Calculated properties

When the (101) surface of V$_{4}$SiSb$_{2}$ (space group I4/mcm) (8.4 Å film) is calculated with WC (remark: doubtful: it includes the strain energy of another functional's geometry), the E$_{surf}$ is 1.75 J m⁻².
When $\mathrm{Re_{Mg}}$ in chalcopyrite MgSiP$_{2}$ (1 in 16) is calculated with AM05 (remark: doubtful: it includes the strain energy of another functional's geometry), the energy of substitution is 3.50 eV.